Computed values

formula & space group & method & remark & formation energy [eV/atom] \\
\hline
Lu$_3$NbN$_4$ & Cmmm & r²SCAN & - & -1.85 \\
SrNi$_2$Si & R$\bar{3}$m & GGA-PBEsol & - & -0.51 \\
MgIr$_2$Al$_3$ & P4/mmm & LDA & - & -0.62 \\
Ta$_5$Pt & C2/m & PET-MAD-S 1.6 (machine-learned potential) & - & -0.25 \\
Pt$_2$Si$_2$S$_5$O & Cm & HSE & doubtful: it includes the strain energy of another functional's geometry & -0.84 \\
Pt2SO & Fmmm & r²SCAN & - & -0.42 \\
MoIrAl & Imma & BEEF-vdW & - & -0.36 \\
Cd$_2$HgZnS$_4$ & R3m & GGA-PBEsol & - & -0.55 \\